{"compound": "Ti3WSi4", "space_group": "Pmm2", "system": "under -0.5% of biaxial strain in the (001) plane ({10-10} on the underlying hexagonal axes)", "method": "PBE", "unit-cell parameter a [Å]": 2.996, "b lattice parameter [Å]": 8.115, "lattice parameter c [Å]": 4.889}